Computed values

Task: estimate the r2SCAN+rVV10 result for the reaction N-H* + MoCl5 → N-MoCl4* + HCl at a full inhibitor layer of methanesulfonic acid (bound by MeSO3H + NH2* → CH3SO3* + NH3; 3.4 per nm²), less one molecule per cell, on amorphous Si$_3$N$_4$ with surface densities of 4.3 NH$_2$ and 4.3 NH per nm² (1.16 nm² cell) (remark: one patch of a glass that a learned potential made; the slab has a lower form).
Answer: Bader charge of the reacting N atom at the transition state -1.58 e, Bader charge of the reacting H atom at the transition state 0.42 e, Bader charge of the reacting Mo atom at the transition state 2.10 e and Bader charge of the reacting Cl atom at the transition state -0.54 e

Task: estimate the r2SCAN+rVV10 result for the reaction AlCl3(g) → AlCl2* + Cl* (dissociative adsorption; AlCl2 goes to the N atom and Cl to the Ga atom) at two bonded surface atoms (bare Ga and bare N) on pristine (11$\bar{2}$0) facet of GaN (1.14 nm² cell) (remark: charges from the smooth valence density).
Answer: Bader charge of the reacting N atom at the transition state -1.83 e, Bader charge of the reacting Ga atom at the transition state 1.62 e, Bader charge of the reacting Al atom at the transition state 2.34 e and Bader charge of the reacting Cl atom at the transition state -0.62 e

Task: estimate the r2SCAN+rVV10 result for the reaction N-H* + N-AlMeCl* → (N)2AlCl* + CH4 (later ligand exchange; following N-H* + AlMe2Cl → N-AlMeCl* + CH4; the grafted Al is bonded to one N and one NH2 of the surface) on AlN (10$\bar{1}$0) surface, NH$_2$:Al = 1:1 and H:N = 1:1 in the top layer, NH$_2$ on Al and H on N (0.93 nm² cell).
Answer: Bader charge of the reacting N atom at the transition state -1.81 e, Bader charge of the reacting H atom at the transition state 0.30 e, Bader charge of the reacting Al atom at the transition state 2.51 e and Bader charge of the reacting C atom at the transition state -0.50 e

Q: What does r2SCAN+rVV10 give for the reaction [C4H12NSi]* + Mo(MeCp)(CO)2(NO) → [C4H12NSi]Mo(MeCp)(CO)(NO)* + CO (Mo(MeCp)(CO)2(NO) = dicarbonyl(methylcyclopentadienyl)(nitrosyl)molybdenum) at a full inhibitor layer of bis(dimethylamino)dimethylsilane (bound by SiMe2(NMe2)2 + H* → SiC4H12N* + C2H7N; 1.8 per nm²) on a-Al$_2$O$_3$ with a surface OH coverage of 7.2 per nm² (1.11 nm² cell) (remark: an unconfirmed saddle; one patch of a glass that a learned potential made; the slab has a lower form)?
A: The Bader charge of the reacting N atom at the transition state is -1.43 e, the Bader charge of the reacting Mo atom at the transition state is 1.54 e and the Bader charge of the reacting C atom at the transition state is 0.97 e.